Computed values

Task: estimate the r2SCAN result for Ir3Al [I4/mcm, no. 140] (under an applied pressure of 10 GPa).
Answer: D(E) averaged from about 0.2 eV below to about 0.2 eV above EF 0.655 states/eV per atom

Q: What does MACE-MPA-0 (machine-learned potential) give for Co3Cu [Pmmn, no. 59]?
A: The mean atomic volume is 11.2 A^3/atom.

Task: estimate the LDA result for VCu [P4/mmm, no. 123].
Answer: calculated band gap 0.00 eV

Task: estimate the HSE06+D3 result for Ca2Al2S5 [P-3m1].
Answer: elastic constant C33 38.56 GPa, elastic constant C44 12.47 GPa and Voigt-Reuss-Hill Poisson ratio ν_VRH 0.261

Task: estimate the PET-OMat-S (machine-learned potential) result for K3SeO4F [P-43m] (remark: without LO-TO splitting).
Answer: top zone-centre optical mode 811 1/cm

Task: estimate the HSE06+D3 result for C3H12AlN [R3m, no. 160].
Answer: crystallographic density Dx 0.930 g/cm^3, nearest-neighbor distance averaged over all atoms 1.233 angstrom, shortest N nearest-neighbour distance 1.473 angstrom and distance from N to its farthest first-shell neighbor 1.473 angstrom

Task: estimate the r²SCANh result for Ge2Bi2S5 [P-3m1] (+2.4% biaxial strain in the (0001) plane).
Answer: photon energy at which the absorption coefficient reaches 10 μm⁻¹ 1.828 eV, reflectance (589 nm) 47.81 %, real part of the complex refractive index at 589 nm 5.331, k (589 nm) 0.883, real part of the complex refractive index at 193 nm 0.769 and k (193 nm) 1.985

Task: estimate the PET-MAD-S 1.6 (machine-learned potential) result for FrAg2CuS2 [C2/m] (remark: doubtful: it relaxed to a cell whose proportions differ from the given one's by over 8%).
Answer: lowest optical phonon frequency at Γ (imaginary shown as negative) 41.05 1/cm

Task: estimate the r²SCAN-L result for PdAu3In6 [P3m1, no. 156].
Answer: D(E) averaged from about 0.2 eV below to about 0.2 eV above EF 0.375 states/eV per atom

Q: What does non-SCC DFTB (tight binding) give for 4H-SiC [P6_3mc, no. 186] (initial symmetry P63mc, configuration 1)?
A: The relative total energy (R3m phase taken as zero) is 2.32 meV atom⁻¹.

Task: estimate the MACE-MPA-0 (machine-learned potential) result for LiMgCoPb [F-43m].
Answer: B0 57 GPa

Task: estimate the PBEsol result for CsLiO2 [C2/c, no. 15].
Answer: calculated band gap 2.46 eV